First-principles data

crystal & symmetry & method & remark & excess enthalpy over a mechanical mixture of Ibam Fr2MgS2 and Ibam Fr2MgSe2 [meV per atom] \\
\hline
Fr2MgSeS & Ima2 & SCAN & doubtful: it includes the strain energy of another functional's geometry & 3.400 \\
monoclinic Fr4Mg2SeS3 & Cm & LC-ωPBE & doubtful: it includes the strain energy of another functional's geometry & 1.350 \\